Simulation summary

Task: estimate the TASK result for a Si vacancy with added 4 H near the interface of SiO2 on the polar faces of 4H-SiC (0.7 Å from the SiO₂/4H-SiC(0001) Si-face interface (interface 1), on the 4H-SiC side) (remark: one site in one model; one charge is only metastable; the defect moves or rebonds away from this site; includes a wider rearrangement of the stack; its depth differs with its charge; the same calculation in HSE06 missed its lab check).
Answer: thermodynamic transition level ε(+4/+3) relative to the 4H-SiC valence band maximum -0.26 eV and thermodynamic transition level ε(+4/0) relative to the 4H-SiC valence band maximum -1.58 eV